DFT results

We ran LDA on Ga$_3$InPSb$_3$ [#25] and found that its formation enthalpy is -0.14 eV/atom.
We ran HSEsol on PbSnBe$_2$Sb$_4$ [#82] and found that its electronic DOS in a window of about ±0.4 eV centered on the Fermi energy is 0.051 states/eV per atom and its mixing energy relative to BeSnSb$_2$ and BePbSb$_2$ in the I$\bar{4}$2d structure is 0.934 meV atom⁻¹.
When CdPbMgO$_2$ICl [#8] is calculated with r2SCAN+rVV10 (remark: doubtful), the hole effective mass (harmonic mean over directions) is 0.787 m₀.
When Al$_5$Ru$_3$ [#187] is calculated with HSE06 (remark: doubtful), the electronic DOS in a window of about ±0.2 eV centered on the Fermi energy is 0.344 states/eV per atom.
When Ga$_3$Ti$_4$ [#191] is calculated with PBEsol, the average volume per atom is 15.3 Å³/atom.
When InCaSe$_2$ [#123] is calculated with LDA, the average volume per atom is 24.2 Å³/atom.
When AlScPAs [#156] is calculated with PBEsol, the lowest optical phonon frequency at Γ (imaginary shown as negative) is 30.07 cm-1, the average ε$_∞$ is 9.506 and the directionally averaged long-wavelength refractive index is 3.083.
When Rh$_2$SrAs$_2$ [#154] is calculated with r2SCAN, the mass density is 7.173 g/cm³, the average nearest-neighbor distance is 2.540 Å, the lattice parameter along the a axis is 6.989 Å, the unit-cell edge length c is 7.278 Å and the As-site bond length averaged over the 4 nearest neighbours is 2.419 Å.
When TiCrSi$_3$C$_5$ [#156] (biaxial ε$_∥$ = -1%, (0001) plane) is calculated with r2SCAN, the magnetic moment is 0.20 Bohr magnetons per atom.
When NiNb$_2$Si$_2$ [#127] is calculated with PET-OMat-S (machine-learned potential), the average volume per atom is 14.6 Å³/atom.
We ran SevenNet-l3i5 (machine-learned potential) on VLiBeO$_4$ [#82] and found that its average volume per atom is 11.6 Å³/atom.
We ran PET-OMat-S (machine-learned potential) on HfSn3S6Se2 [C2/m] and found that its lowest optical phonon frequency at Γ (imaginary shown as negative) is 36.63 cm-1.
We ran r2SCAN on Ni$_2$Mo$_3$Ta [#42] and found that its average volume per atom is 14.3 Å³/atom.
We ran r2SCAN on PtHfZr [#129] and found that its electronic DOS in a window of about ±0.2 eV centered on the Fermi energy is 0.508 states/eV per atom.
We ran r2SCAN on InTlCaBrCl$_3$ [#8] and found that its max. Γ phonon freq. (computed cell) is 244.5 cm-1 and its mixing energy relative to CaTlInBr$_4$ and CaTlInCl$_4$ in the Cm structure is 5.619 meV atom⁻¹.
We ran PBEsol on Al$_2$AgNaS$_4$ [#82] (biaxial ε$_∥$ = -1%, (001) plane) and found that its lowest optical phonon frequency at Γ (imaginary shown as negative) is 55.26 cm-1.
We ran r2SCAN on PbCdF$_6$ [#148] and found that its calculated smallest direct gap is 3.066 eV.
We ran HSE06 on AlGaCu$_2$S$_3$Se [#1] and found that its calculated energy band gap is 2.38 eV.
We ran HSE06 on MgGeSe3 [R-3] and found that its calculated smallest direct gap is 0.790 eV.
We ran r2SCAN on Rb2NaAlCl6 [Fm-3m] and found that its median energy of optical transitions is 10.88 eV.
We ran PET-OMat-S (machine-learned potential) on AlB$_3$N$_3$P [#8] and found that its formation enthalpy is -0.66 eV/atom.
When hafnium germanate (HfGeO$_4$) [#12] is calculated with HSE06, the calculated energy band gap is 5.46 eV.
We ran SCAN+rVV10 on Cd2PtAg [P4/mmm] (remark: doubtful) and found that its mean Fermi velocity ⟨v$_F$⟩ is 11.10 10⁵ m/s.
We ran M06-2X on rhombohedral alite (tricalcium silicate) (uniaxial strain ∥ [0001]: +1%, transverse dimensions constant) and found that its calculated smallest direct gap is 7.076 eV.
We ran r2SCAN on Ga$_5$InP$_5$As [#156] and found that its conduction-band effective mass is 0.20 m₀.
We ran HSE06 on B$_2$Al$_5$As$_4$Sb$_3$ [#160] and found that its calculated energy band gap is 0.00 eV.
We ran AM05 on Al$_3$NiY$_3$Ge$_2$ [#189] and found that its electronic DOS in a window of about ±0.2 eV centered on the Fermi energy is 0.491 states/eV per atom.
When IrV$_7$ [#139] is calculated with r2SCAN, the lowest optical phonon frequency at Γ (imaginary shown as negative) is 146.3 cm-1.
When In6P2As3Sb [P3m1] is calculated with MS1, the calculated energy band gap is 0.00 eV.
When In$_2$AlMgSr$_2$ [#1] is calculated with LDA, the electronic DOS in a window of about ±0.4 eV centered on the Fermi energy is 0.440 states/eV per atom.
We ran r2SCAN on InGaSe2I2 [Cm] (remark: doubtful: it includes the strain energy of another functional's geometry) and found that its formation enthalpy is -0.72 eV/atom.
When WV2C3 [Cm] is calculated with HSE06, the electronic DOS in a window of about ±0.2 eV centered on the Fermi energy is 0.368 states/eV per atom.